First-principles data

Calculations on a MgVN$_{2}$(11-20) slab (space group No. 166) (4.3 Å slab) with DFT-LDA yield a WF of 3.8 eV.